We ran RPBE on ordered K0.5Na0.5TaO3 (space group P4/mmm) and found that its lowest optical phonon at the zone centre (negative if imaginary) is -89.00 cm⁻¹.